r2SCAN+U gives a neutral vacant oxygen site in KNiBO3 [P213] (under oxygen-rich conditions) a formation enthalpy of 6.13 eV.

r2SCAN+U gives a neutral vacant vanadium site in CaVO2 [R-3m] (under vanadium-rich conditions) a formation enthalpy of 1.77 eV.

r²SCAN gives a neutral vacant oxygen site in KBa3Sr4Ir4Ta4O24 [P-43m] (under oxygen-rich conditions) a formation enthalpy of 4.45 eV.

r2SCAN+rVV10 predicts that a neutral vacant zinc site in K4Zn4H6Te3 [Cmc21] (under zinc-rich conditions) has a formation enthalpy of 0.12 eV.